Computed values

At the hybrid DFT (HSE06) level, a Ta(Al) center in corundum (Al2O3) (net magnetization 1 μB (q = +1), 2 μB (q = 0)) (remark: such barriers missed their lab check, and real ones can be far lower) shows a classical e⁻ capture barrier (CCD curve crossing, q_initial = +1) of 0.44 eV and a non-radiative electron-capture barrier by Marcus theory, starting from charge state +1 of 0.43 eV.
At the hybrid DFT (HSE06) level, the H(i)-B(C) complex in cubic C (space group Fd-3m, No. 227) (net magnetization 1 μB (q = -1), 0 μB (q = -2)) (remark: the pair isn't bound at some charges; such barriers missed their lab check, and real ones can be far lower) shows a classical e⁻ capture barrier (CCD curve crossing, q_initial = -1) of 0.02 eV and a non-radiative electron-capture barrier by Marcus theory, starting from charge state -1 of 0.02 eV.
According to hybrid DFT (HSE06), Fe on Ga's site next to a vacancy of Ga in wurtzite GaN (space group P63mc) (net spin 5 μB at charge -1 and 6 μB at charge -2) (remark: may be a broken-symmetry spin state; the spin is unsure; from an extrapolated curve; such barriers missed their lab check, and real ones can be far lower) has a classical activation energy for hole capture at charge -2, from the CC diagram of 1.16 eV.
At the DD-r2SCAN level, a N(i) center in HfZrO4 (space group Pc, No. 7) (total spin moment of 0 μB in the +5 charge state and 1 μB in the +4 charge state, with a metastable structure in the +4 charge state) (remark: one charge is never the lowest (negative U); an unsure charge correction; the carrier changes its orbital on the way; one vibration describes it poorly; a lower structure may be missing; from an extrapolated curve; such barriers missed their lab check, and real ones can be far lower) shows a classical e⁻ capture barrier (CCD curve crossing, q_initial = +5) of 0.00 eV.
According to HISS, the V(O)-V(O) complex in alpha-quartz SiO2 (space group P3221, No. 154) (total spin moment of 1 μB in the +1 charge state and 0 μB in the 0 charge state, with a metastable structure in the +1 charge state) (remark: one charge is never the lowest (negative U); the carrier changes its orbital on the way; from an extrapolated curve; such barriers missed their lab check, and real ones can be far lower) has a classical e⁻ capture barrier (CCD curve crossing, q_initial = +1) of 2.29 eV and a classical activation energy for hole capture at charge 0, from the CC diagram of 0.02 eV.
According to DD-r2SCAN, the In(Ge)-In(Ge) complex in Ge (net magnetization 1 μB (q = -1), 0 μB (q = -2)) (remark: the pair isn't bound at some charges; from an extrapolated curve; such barriers missed their lab check, and real ones can be far lower) has a classical activation energy for hole capture at charge -2, from the CC diagram of 0.51 eV.
According to DD-r2SCAN, W on Hf's site next to a vacancy of O in monoclinic HfO2 (space group P21/c) (on the O site with 3 Hf neighbours at a mean 2.08 Å, net spin 2 μB at charge +2 and 1 μB at charge +1, in a metastable form at charge +2 and +1) (remark: such barriers missed their lab check, and real ones can be far lower) has a classical e⁻ capture barrier (CCD curve crossing, q_initial = +2) of 0.76 eV and a non-radiative electron-capture barrier by Marcus theory, starting from charge state +2 of 0.77 eV.
According to HISS, the H(i)-Ti(Al) complex in AlN (total spin moment of 0 μB in the +2 charge state and 1 μB in the +1 charge state, with a metastable structure in the +1 charge state) (remark: one charge is never the lowest (negative U); the pair isn't bound at some charges; such barriers missed their lab check, and real ones can be far lower) has a classical e⁻ capture barrier (CCD curve crossing, q_initial = +2) of 1.84 eV, a non-radiative electron-capture barrier by Marcus theory, starting from charge state +2 of 1.59 eV, a classical activation energy for hole capture at charge +1, from the CC diagram of 1.44 eV and a Marcus barrier for hole capture in charge state +1 of 1.26 eV.
At the hybrid DFT (HSE06) level, a Co(In) center in c-In2O3 (6-coordinate In site, mean In–O bond length 2.18 Å, spin-only moments 1 μB (charge +1) and 2 μB (charge 0), charge 0 in a higher-lying local minimum) (remark: a lower electronic state was found; from an extrapolated curve; such barriers missed their lab check, and real ones can be far lower) shows a classical e⁻ capture barrier (CCD curve crossing, q_initial = +1) of 0.04 eV.
According to HISS, a Bi(Zr) center in monoclinic ZrO2 (space group P21/c, No. 14) (net magnetization 1 μB (q = 0), 0 μB (q = -1)) (remark: one charge is never the lowest (negative U); the host also self-traps holes; such barriers missed their lab check, and real ones can be far lower) has a classical activation energy for hole capture at charge -1, from the CC diagram of 0.59 eV and a Marcus barrier for hole capture in charge state -1 of 0.41 eV.
According to HISS, Al on Zn's site next to interstitial O in InGaZnO4 (space group P2/m) (with its cations ordered, net spin 0 μB at charge +1 and 1 μB at charge 0, in a metastable form at charge +1) (remark: a lower electronic state was found; one charge is never the lowest (negative U); from an extrapolated curve; such barriers missed their lab check, and real ones can be far lower) has a classical e⁻ capture barrier (CCD curve crossing, q_initial = +1) of 0.52 eV, a non-radiative electron-capture barrier by Marcus theory, starting from charge state +1 of 0.36 eV and a Marcus barrier for hole capture in charge state 0 of 0.07 eV.
According to HISS, an Au(Ga) center in beta-Ga2O3 (Ga site with O coordination number 6 and average bond distance 2.00 Å, supercell moment 1 μB for charge +1, 0 μB for charge 0) (remark: the host also self-traps holes; such barriers missed their lab check, and real ones can be far lower) has a classical activation energy for hole capture at charge 0, from the CC diagram of 0.44 eV and a Marcus barrier for hole capture in charge state 0 of 0.25 eV.
According to DD-r2SCAN, a C(O) center in hexagonal La2O3 (space group P-3m1, No. 164) (total spin moment of 0 μB in the +4 charge state and 1 μB in the +3 charge state, with a metastable structure in the +4 charge state) (remark: one charge is never the lowest (negative U); from an extrapolated curve; such barriers missed their lab check, and real ones can be far lower) has a classical e⁻ capture barrier (CCD curve crossing, q_initial = +4) of 0.64 eV.
According to DD-r2SCAN, a Be(B) center in h-BN (space group P63/mmc, No. 194) (net magnetization 1 μB (q = 0), 0 μB (q = -1)) (remark: from an extrapolated curve; such barriers missed their lab check, and real ones can be far lower) has a classical activation energy for hole capture at charge -1, from the CC diagram of 0.57 eV.
According to DD-r2SCAN, As on Si's site next to Sc on Si's site in 4H-SiC (space group P63mc) (on the hexagonal site of Si and the quasi-cubic site of Si, net spin 1 μB at charge +1 and 0 μB at charge 0) (remark: such barriers missed their lab check, and real ones can be far lower) has a classical activation energy for hole capture at charge 0, from the CC diagram of 0.00 eV and a Marcus barrier for hole capture in charge state 0 of 0.00 eV.
According to hybrid DFT (HSE06), Ag on Ti's site in tetragonal SrTiO3 (space group I4/mcm) (net spin 0 μB at charge +1 and 1 μB at charge 0) (remark: the same atoms are lower as another defect; one charge is never the lowest (negative U); the carrier changes its orbital on the way; depends on the cell's size; may include a distortion of the host itself; from an extrapolated curve; such barriers missed their lab check, and real ones can be far lower) has a classical e⁻ capture barrier (CCD curve crossing, q_initial = +1) of 0.36 eV.
According to hybrid DFT (HSE06), the V(N)-C(N) complex in beta-Si3N4 (N sites: CN = 3 to Si, d_avg = 1.73 Å, and CN = 3 to Si, d_avg = 1.74 Å, M = 0 μB (q = 0), 1 μB (q = -1)) (remark: one vibration describes it poorly; from an extrapolated curve; such barriers missed their lab check, and real ones can be far lower) has a classical e⁻ capture barrier (CCD curve crossing, q_initial = 0) of 0.09 eV.
At the HISS level, a vanadium-on-Ti substitution in rutile (TiO2) (net magnetization 0 μB (q = +1), 1 μB (q = 0)) (remark: depends on the cell's size; the host also self-traps holes; such barriers missed their lab check, and real ones can be far lower) shows a classical activation energy for hole capture at charge 0, from the CC diagram of 0.06 eV and a Marcus barrier for hole capture in charge state 0 of 0.01 eV.
At the DFT (r2SCAN) level, B on Si's site next to interstitial Si in diamond cubic Si (space group Fd-3m) (net spin 1 μB at charge 0 and 0 μB at charge -1) (remark: one charge is never the lowest (negative U); such barriers missed their lab check, and real ones can be far lower) shows a classical e⁻ capture barrier (CCD curve crossing, q_initial = 0) of 0.00 eV, a non-radiative electron-capture barrier by Marcus theory, starting from charge state 0 of 0.00 eV and a Marcus barrier for hole capture in charge state -1 of 0.19 eV.
According to hybrid DFT (HSE06), the V(Ga)-Sn(Ga) complex in GaAs (net magnetization 1 μB (q = -1), 0 μB (q = -2)) (remark: from an extrapolated curve; such barriers missed their lab check, and real ones can be far lower) has a classical e⁻ capture barrier (CCD curve crossing, q_initial = -1) of 0.27 eV, a non-radiative electron-capture barrier by Marcus theory, starting from charge state -1 of 0.62 eV and a Marcus barrier for hole capture in charge state -2 of 0.14 eV.
At the hybrid DFT (HSE06) level, Bi on In's site in zinc-blende InP (space group F-43m) (net spin 0 μB at charge +2 and 1 μB at charge +1) (remark: from an extrapolated curve; such barriers missed their lab check, and real ones can be far lower) shows a classical e⁻ capture barrier (CCD curve crossing, q_initial = +2) of 0.74 eV.